Simulation summary

PBEsol, with HSE06's band energies gives AgAl3As2Te2 (space group P-4m2) (remark: not converged) a τm (holes) of 17 fs and a weighted hole mobility μ(m*_DOS/me)^(3/2) of 56 cm2/V·s.
PBEsol, with HSE06's band energies gives BaCu2O2 (space group I41/amd) a τm (holes) of 6 fs, a c-axis hole mobility (tetragonal, trigonal or hexagonal crystal) of 14 cm2/V·s, a full-matrix-element hole mobility along the axis where it is largest of 14 cm2/V·s, an abs(S) at nh = 10¹⁸ cm⁻³ (same model) of 560 μV/K, a hole density-of-states effective mass (HSE06 bands) of 1.92 m_0 and an in-plane (basal) mobility of electrons in a uniaxial crystal of 68 cm2/V·s.